At the MGGAC level, trigonal AlBN₂ (space group P3m1, no. 156) shows a calculated band gap of 5.11 eV. According to HSE06, orthorhombic Ge₃Se₂Sn₂Te₃ (space group Imm2, no. 44) (under uniaxial strain of +3% in the [001] direction) has a calculated band gap of 0.15 eV. According to HSE06, rhombohedral LaMg₂O₆Ta (space group R3̄, no. 148) has a calculated band gap of 5.90 eV. At the r2SCAN level, Ba2Cu2Cd2Te5 (space group P-1) shows a calculated band gap of 1.06 eV. As measured, AgGaTe2 (I-42d) has a band gap of 1.32 eV (chalcopyrite, 298 K, direct). According to GLLB-SC, chalcopyrite AgGaTe₂ has a calculated band gap of 0.82 eV. According to evGW0@r²SCAN, orthorhombic BaHf₄O₉ (space group Pmmn, no. 59) has a calculated band gap of 6.18 eV. At the HSEsol level, tetragonal zircon BiO₄V (ε = +2.25% along [001], all other strain components zero) shows a calculated band gap of 3.86 eV. At the evGW0@r²SCAN level, monoclinic BeHg₃Te₅Zn (space group Pm, no. 6) ((001) plane strained biaxially by -3%) shows a calculated band gap of 0.72 eV. At the r²SCAN+SOC level, tetragonal Ga₂NbV₂ (space group P4/mbm, no. 127) (under uniaxial strain of -2.4% in the [110] direction) shows a calculated band gap of 0.00 eV. At the HSE12s level, LiMgPdSn-type CoCrFeGe (+1.6% (001) biaxial strain, out-of-plane dimension fixed) shows a calculated band gap of 0.00 eV. According to PBEsol, cubic BIr₆Y₂ (space group Fm3̄m, no. 225) ((001) plane strained biaxially by -2%) has a calculated band gap of 0.00 eV. At the r²SCAN+rVV10 level, FePb2C6N6 (space group P-3) shows a calculated band gap of 3.72 eV.